1. kesterite Ag₂ZnSiSe₄: HSE06 formation energy -0.51 eV/atom
2. Ru5 Si4 W1 (P4/mmm): BEEF-vdW formation energy -0.52 eV/atom
3. Zr5RuAl4 (P4/mmm): r2SCAN+D3(BJ) formation energy -0.49 eV/atom
4. Ba1 Ca1 N12 (Pm): r2SCAN (remark: doubtful) formation energy -0.18 eV/atom